Simulation summary

crystal	symmetry	system	method	remark	result
Ta4Co6RhCu	#8	(100)-plane biaxial strain: -1.6%	DFT-PBEsol	-	average DOS within approximately ±0.4 eV of the Fermi level 1.241 states/eV per atom; spin polarization near the Fermi level -8.29 %; largest on-site spin moment 0.903 μB; strain energy Es 9.515 meV atom⁻¹; mean in-plane stress σ∥ (positive = tensile) -7.672 GPa
CuMnP2O7	#4	-	PBE+U	-	a-axis length 5.063 Å; cell length b 8.685 Å; c-axis length 6.976 Å; angle β between the conventional lattice vectors a and c 109.6 deg
Al2PAs	P3m1	+2% biaxial strain in the (0001) plane, other dimensions held	DFT (LDA)	-	computed energy band gap 1.32 eV
Mg4HfSiO8	C2/m	-	MACE-MPA-0 (machine-learned potential)	-	average volume per atom 11.0 A^3/atom
SnBi2Se4	#69	-	GFN1-xTB (tight binding)	-	average volume per atom 25.3 A^3/atom
YScInN3	#107	(100)-plane biaxial strain: +1%	PET-OMAD-S (machine-learned potential)	-	lowest zone-center optical phonon frequency (negative if imaginary) 107.8 cm^-1
NbV4MoC6	#187	-	PET-OMat-S (machine-learned potential)	-	average volume per atom 9.8 A^3/atom
ScGaAl2O6	#146	-	revPBE	-	conduction-band effective mass 0.42 m0
Na2Co3Au	#194	-	DFT-PBE	-	average volume per atom 15.9 A^3/atom
MgSnN2	#156	-	DFT (LDA)	doubtful	lowest zone-center optical phonon frequency (negative if imaginary) 134.1 cm^-1
HfZrTi2S8	#35	(001)-plane biaxial strain: +2%	DFT (r2SCAN)	doubtful	conduction-band effective mass 0.54 m0
rock salt KH	-	-	GW (G₀W₀@PBE)	-	computed energy band gap 6.11 eV